{"compound": "BeGe2Si3As2", "space_group": "#115", "method": "DFT (r2SCAN)", "E_form [eV per atom]": -0.1}
{"compound": "Hf6NbN7", "space_group": "#148", "method": "DFT (r2SCAN)", "E_form [eV per atom]": -1.8}
{"compound": "MgNb3O8", "space_group": "#1", "method": "DFT (r2SCAN)", "E_form [eV per atom]": -2.9}
{"compound": "CsNd2Br7", "space_group": "#36", "method": "DFT (r2SCAN)", "E_form [eV per atom]": -2.2}
{"compound": "ordered SiTe0.5S1.5", "space_group": "#4", "method": "r²SCAN+rVV10", "E_form [eV per atom]": -0.6}
{"compound": "BeP2", "space_group": "#92", "method": "hybrid DFT (HSE06)", "E_form [eV per atom]": -0.4}
{"compound": "Cu2HgZnBr6", "space_group": "#5", "method": "r²SCAN+rVV10", "E_form [eV per atom]": -0.6}
{"compound": "CdZnSn2Sb4", "space_group": "#82", "method": "r²SCAN+rVV10", "E_form [eV per atom]": -0.1}
{"compound": "ScAsS", "space_group": "#129", "method": "DFT (r2SCAN)", "E_form [eV per atom]": -1.5}
{"compound": "YIr(BO3)2", "space_group": "#148", "method": "DFT (r2SCAN)", "E_form [eV per atom]": -2.5}
{"compound": "CaIn4Te3", "space_group": "#140", "method": "hybrid DFT (HSE06)", "E_form [eV per atom]": -0.6}
{"compound": "Na2H", "space_group": "#72", "method": "r²SCAN+rVV10", "E_form [eV per atom]": 0.0}
{"compound": "TlCu3In6GeTe13", "space_group": "R3", "method": "r²SCAN+rVV10", "E_form [eV per atom]": -0.3}
{"compound": "Ba2Pd2Au", "space_group": "#64", "method": "DFT-PBEsol", "E_form [eV per atom]": -0.6}
{"compound": "Li3Ni7TiO11", "space_group": "#8", "method": "DFT (r2SCAN)", "E_form [eV per atom]": -1.7}
{"compound": "LaSbTe3", "space_group": "#62", "method": "rev-vdW-DF2", "E_form [eV per atom]": -0.8}